DFT results

tetragonal ordered ZnGe$_{0.5}$Si$_{0.5}$Sb$_{2}$ (I-4, No. 82); r²SCAN; density ρ: 5.334 g cm⁻³; mean nearest-neighbour (NN) spacing: 2.614 Å; lattice constant a: 6.091 Å; unit-cell parameter c: 12.06 Å; Sb-site bond length averaged over the 4 nearest neighbours: 2.629 Å